gas-phase reaction Pt(CO)3(PH3) → Pt(CO)3 + PH3 by r²SCAN-D4//PBE0-D3(BJ) (remark: not checked against measurements) => BDE at 298 K 68.2 kJ mol⁻¹
gas-phase reaction Se(CF3)Cl → SeCl + CF3 by ωB97M(2)//PBE0-D3(BJ) => BDE at 298 K 250.7 kJ mol⁻¹
gas-phase reaction Bi(NEtMe)3 → Bi(NEtMe)2 + NEtMe by ωB97M-V//PBE0-D3(BJ) (remark: not checked against measurements) => BDE at 298 K 186.6 kJ mol⁻¹, ΔG_rxn at 298 K and 1 bar 125 kJ mol⁻¹, ΔG_rxn at 500 K and 1 bar 82 kJ mol⁻¹, ΔG_rxn at 700 K and 1 bar 40 kJ mol⁻¹
gas-phase reaction AlCp3 → AlCp2 + Cp by ωB97M-V//PBE0-D3(BJ) (remark: not checked against measurements) => BDE at 298 K 272.4 kJ mol⁻¹, ΔG_rxn at 298 K and 1 bar 216 kJ mol⁻¹, ΔG_rxn at 500 K and 1 bar 177 kJ mol⁻¹, ΔG_rxn at 700 K and 1 bar 139 kJ mol⁻¹
gas-phase reaction GaCl3(thf) → GaCl3 + THF, thf: tetrahydrofuran by r²SCAN-D4//PBE0-D3(BJ) (remark: this method missed its lab check) => BDE at 298 K 116.0 kJ mol⁻¹
gas-phase reaction YCl2(NEtMe) → YCl2 + NEtMe by r²SCAN-D4//PBE0-D3(BJ) (remark: not checked against measurements) => BDE at 298 K 349.1 kJ mol⁻¹
gas-phase reaction Ti(NMe2)4(NH3) → Ti(NMe2)4 + NH3 by ωB97M(2)//PBE0-D3(BJ) (remark: not checked against measurements; a ligand is only loosely held) => BDE at 298 K 12.7 kJ mol⁻¹
gas-phase reaction Ga(NMe2)(OiPr)2 → Ga(OiPr)2 + NMe2 by ωB97M(2)//PBE0-D3(BJ) (remark: not checked against measurements) => BDE at 298 K 314.4 kJ mol⁻¹
gas-phase reaction WCl2(OH)4 → WCl(OH)4 + Cl by ωB97M-V//PBE0-D3(BJ) => BDE at 298 K 245.1 kJ mol⁻¹, ΔG_rxn at 298 K and 1 bar 204 kJ mol⁻¹, ΔG_rxn at 500 K and 1 bar 176 kJ mol⁻¹, ΔG_rxn at 700 K and 1 bar 148 kJ mol⁻¹
gas-phase reaction NbF5(thf) → NbF5 + THF, thf: tetrahydrofuran by ωB97M-V//PBE0-D3(BJ) (remark: not checked against measurements) => BDE at 298 K 112.8 kJ mol⁻¹, ΔG_rxn at 298 K and 1 bar 64 kJ mol⁻¹, ΔG_rxn at 500 K and 1 bar 30 kJ mol⁻¹, ΔG_rxn at 700 K and 1 bar -3 kJ mol⁻¹
the gas-phase reaction CHBr3 → CBr3 + H by r²SCAN-D4//PBE0-D3(BJ) => BDE at 298 K 367.4 kJ mol⁻¹
gas-phase reaction Sn(CF3)Cl3 → Sn(CF3)Cl2 + Cl by r²SCAN-D4//PBE0-D3(BJ) => BDE at 298 K 345.1 kJ mol⁻¹
gas-phase reaction SiF(OH)3 → SiF(OH)2 + OH by ωB97M-V//PBE0-D3(BJ) (remark: not checked against measurements) => BDE at 298 K 577.4 kJ mol⁻¹, ΔG_rxn at 298 K and 1 bar 529 kJ mol⁻¹, ΔG_rxn at 500 K and 1 bar 495 kJ mol⁻¹, ΔG_rxn at 700 K and 1 bar 463 kJ mol⁻¹
the gas-phase reaction AlMe2(CF3) → AlMe2 + CF3 by ωB97M(2)//PBE0-D3(BJ) (remark: not checked against measurements) => BDE at 298 K 350.3 kJ mol⁻¹
gas-phase reaction Sc(OMe)3 → Sc(OMe)2 + OMe by CCSD(T)//PBE0-D3(BJ) (remark: not checked against measurements) => BDE at 298 K 486.2 kJ mol⁻¹
gas-phase reaction CuCp(SMe2) → CuCp + Me2S by ωB97M-V//PBE0-D3(BJ) (remark: this method missed its lab check) => BDE at 298 K 150.7 kJ mol⁻¹, ΔG_rxn at 298 K and 1 bar 109 kJ mol⁻¹, ΔG_rxn at 500 K and 1 bar 78 kJ mol⁻¹, ΔG_rxn at 700 K and 1 bar 47 kJ mol⁻¹